r2SCAN+rVV10 predicts that one Ru atom on a free-standing 1H-WSe2 sheet with a WSe3 vacancy complex cut from the top side, three Se neighbours of the missing W being absent (remark: not checked against measurements; assumes that the spin changes freely; leaving the opening costs more) has a penetration barrier from above, relative to the landing site of 1.05 eV and a bottom-to-top penetration barrier (E_b) from the as-landed adsorbed state of 1.05 eV.
r2SCAN gives the asymmetric Σ75 CSL boundary (3 -4 0)/(2 -11 10) (52.2°) with Cl solute atoms in BCC Mo (energetically lowest configuration sampled, 5.37 solute atoms per square nanometre) (remark: not checked against measurements; the solute changed the boundary's structure; a lower structure may exist) a Ē_seg per solute atom from the most stable bulk Mo site, negative if bound of -3.82 eV.
B2GP-PLYP-D3(BJ)//ωB97X-D3(BJ) gives the ion-pair dissociation channel e⁻ + Si2H6 → SiH3⁻ + SiH3⁺ + e⁻ (gas phase) (remark: not checked against measurements) a minimum energy thermochemically required for the reaction at 0 K of 9.98 eV.
HSE06 predicts that interstitial C in rhombohedral Sb2Te3 (R-3m) has a d_min(C–Te), q = -2 of 2.11 Å.